DFT results

SrMg2P2 (space group P-3m1), on the lattice of SrMg2As2 by GW (G0W0 from PBE) -> calculated minimum direct band gap 2.515 eV
Au<sub>2</sub>AgIn<sub>2</sub> (space group P3m1), +3% equibiaxial strain in (0001) by PBE+D3(BJ) -> (0001) out-of-plane strain -4.114 %